Computed values

HSE06 hybrid DFT predicts that a Ti interstitial in β-Si3N4 (P63/m) (charge 0, spin 1, about Ci symmetry, nucleus: Si with 4 N at 1.72 to 1.76 Å, 2.8 Å from the atom with the most spin, mean of 2 alike) (remark: this charge is never the stable one; the isotropic part lacks core polarization) has a weakest principal silicon-29 hyperfine coupling of 1.76 MHz, a middle principal silicon-29 HFC value by magnitude of 4.84 MHz and a largest-magnitude principal value of the ²⁹Si hyperfine tensor of 5.26 MHz.
HSE06 hybrid DFT predicts that the complex formed by a substitutional Ga atom and a substitutional Ga atom in Si (charge -1, spin 1/2, about D3d symmetry, nucleus: Si with 3 Si at 2.34 to 2.36 Å and 1 Ga at 2.38 Å, 2.38 Å from the atom with the most spin, mean of 6 alike) (remark: the isotropic part lacks core polarization) has a weakest principal silicon-29 hyperfine coupling of -2.27 MHz, a middle principal silicon-29 HFC value by magnitude of -3.08 MHz and a largest-magnitude principal value of the ²⁹Si hyperfine tensor of -11.2 MHz.
HSE06 hybrid DFT predicts that a Fe dopant on a Si site in 4H-SiC (4H polytype, charge +1, spin 3/2, on the hexagonal site of Si, about C3v symmetry, nucleus: Si with 4 C at 1.87 to 1.91 Å, 3.09 Å from the atom with the most spin, mean of 6 alike) (remark: the ground state is unsure; the isotropic part lacks core polarization) has a weakest principal silicon-29 hyperfine coupling of -8.92 MHz, a middle principal silicon-29 HFC value by magnitude of -9.54 MHz and a largest-magnitude principal value of the ²⁹Si hyperfine tensor of -11.2 MHz.
HSE06 hybrid DFT gives the complex formed by a H interstitial and a vacancy on the Si sublattice in quartz (SiO2) (P3221) (charge +1, spin 1, about C1 symmetry, nucleus: Si with 4 O at 1.61 to 1.70 Å, 3.7 Å from the atom with the most spin) (remark: the isotropic part lacks core polarization) a weakest principal silicon-29 hyperfine coupling of 0.10 MHz, a middle principal silicon-29 HFC value by magnitude of 0.12 MHz and a largest-magnitude principal value of the ²⁹Si hyperfine tensor of -0.68 MHz.